DFT results

DFT (r2SCAN) predicts that AuSr<sub>2</sub>N [Cmcm, no. 63] has a N(E<sub>F</sub>) of 0.082 per eV per atom.
DFT (r2SCAN) gives ordered CaGa<sub>0.5</sub>Al<sub>0.5</sub> [Cmcm, no. 63] a N(E<sub>F</sub>) of 0.53 per eV per atom.
DFT (r2SCAN) gives Zr<sub>3</sub>C<sub>2</sub> [C2/m, no. 12] a N(E<sub>F</sub>) of 0.38 per eV per atom.
DFT (r2SCAN) gives VNb<sub>6</sub>Ta<sub>2</sub> [P-1, no. 2] a N(E<sub>F</sub>) of 1.26 per eV per atom.
DFT (r2SCAN) gives Co<sub>2</sub>LaCa [Amm2, no. 38] a N(E<sub>F</sub>) of 0.47 per eV per atom.
DFT (r2SCAN) predicts that SnAlGa<sub>14</sub> [P4/mmm, no. 123] has a N(E<sub>F</sub>) of 0.40 per eV per atom.
DFT (r2SCAN) predicts that Ta<sub>7</sub>P<sub>16</sub>O<sub>56</sub> [P-1, no. 2] has a N(E<sub>F</sub>) of 0.092 per eV per atom.
r2SCAN+rVV10 predicts that Sb<sub>3</sub>Se<sub>2</sub> [R-3m, no. 166] has a N(E<sub>F</sub>) of 0.58 per eV per atom.
DFT (r2SCAN) gives In<sub>2</sub>Pt<sub>2</sub>Ba [C2/c, no. 15] a N(E<sub>F</sub>) of 0.49 per eV per atom.
DFT (r2SCAN) gives AlIr<sub>4</sub>B<sub>3</sub> [Pmmm, no. 47] a N(E<sub>F</sub>) of 0.20 per eV per atom.
DFT (r2SCAN) gives RhLaCa<sub>2</sub> [Pnma, no. 62] a N(E<sub>F</sub>) of 0.55 per eV per atom.
DFT (r2SCAN) gives Zn<sub>6</sub>CuLi [Pmm2, no. 25] a N(E<sub>F</sub>) of 0.21 per eV per atom.
DFT (r2SCAN) predicts that Au<sub>2</sub>RhBa<sub>8</sub>Sb [P2/m, no. 10] has a N(E<sub>F</sub>) of 0.60 per eV per atom.
DFT (r2SCAN) gives YScGeSe [R3m] a N(E<sub>F</sub>) of 0.14 per eV per atom.
r2SCAN+rVV10 gives LaCuSb2 [P4/nmm] a N(E<sub>F</sub>) of 0.36 per eV per atom.
DFT (r2SCAN) predicts that Heusler InZrNi<sub>2</sub> has a N(E<sub>F</sub>) of 0.80 per eV per atom.
DFT (r2SCAN) gives RhSb<sub>2</sub>O<sub>6</sub> [P4<sub>2</sub>/mnm, no. 136] a N(E<sub>F</sub>) of 0.21 per eV per atom.
DFT (r2SCAN) gives PtPd<sub>6</sub>Mg<sub>3</sub> [P2<sub>1</sub>/m, no. 11] a N(E<sub>F</sub>) of 0.50 per eV per atom.
DFT (r2SCAN) predicts that CuAg2Zn6 [C2/c] has a N(E<sub>F</sub>) of 0.21 per eV per atom.
DFT (r2SCAN) predicts that La2NiRh [P21/m] has a N(E<sub>F</sub>) of 0.60 per eV per atom.
DFT (r2SCAN) gives ordered SrNi<sub>2</sub>Sb<sub>0.5</sub>As<sub>1.5</sub> [P-4m2, no. 115] a N(E<sub>F</sub>) of 0.61 per eV per atom.
DFT (r2SCAN) gives L21 GaMnNi<sub>2</sub> a N(E<sub>F</sub>) of 0.81 per eV per atom.
DFT (r2SCAN) gives SnZrScC [P6<sub>3</sub>mc, no. 186] a N(E<sub>F</sub>) of 0.25 per eV per atom.
DFT (r2SCAN) predicts that IrZr<sub>4</sub>C<sub>2</sub> [Cmcm, no. 63] has a N(E<sub>F</sub>) of 0.34 per eV per atom.
DFT (r2SCAN) gives InAu<sub>6</sub>Y [C2/m, no. 12] a N(E<sub>F</sub>) of 0.32 per eV per atom.
DFT (r2SCAN) predicts that AuFe<sub>2</sub>Sc<sub>5</sub> [I4/mcm, no. 140] has a N(E<sub>F</sub>) of 0.69 per eV per atom.
DFT (r2SCAN) gives Al<sub>2</sub>PtIrNi<sub>2</sub>Zr<sub>2</sub> [P-4m2, no. 115] a N(E<sub>F</sub>) of 0.35 per eV per atom.
DFT (r2SCAN) gives InCuMg [Pnma, no. 62] a N(E<sub>F</sub>) of 0.31 per eV per atom.
DFT (r2SCAN) gives Cr<sub>2</sub>W<sub>3</sub>V<sub>4</sub> [C2/m, no. 12] a N(E<sub>F</sub>) of 0.73 per eV per atom.
DFT (r2SCAN) gives InMn<sub>2</sub>Zr<sub>2</sub> [Cmmm, no. 65] a N(E<sub>F</sub>) of 0.83 per eV per atom.
r2SCAN+rVV10 gives ordered La<sub>2</sub>AsSe<sub>0.75</sub>S<sub>0.25</sub> [R-3m, no. 166] a N(E<sub>F</sub>) of 0.40 per eV per atom.
DFT (r2SCAN) gives PtMo<sub>2</sub>WN [P4/mmm, no. 123] a N(E<sub>F</sub>) of 0.67 per eV per atom.